{"formula": "Ga5CdTe6", "sg": "Cm", "xc": "r2SCAN", "ΔHf [eV atom⁻¹]": -0.39}
{"formula": "ZnPtLa", "sg": "Pnma", "xc": "r2SCAN", "crystal density [g/cm³]": 10.32, "energy relative to competing phases [meV/atom]": -29, "cohesive energy per atom [eV atom⁻¹]": 4.66, "D(EF) [per eV per atom]": 0.67}
{"formula": "Si: the Si(001) surface with 6 O added, structure f8ee33", "xc": "r2SCAN", "total energy change from the initial state [eV]": -0.78}
{"formula": "GaZrSe", "sg": "Pnma", "case": "(102) surface", "xc": "r²SCAN+rVV10", "workfunction [eV]": 3.93}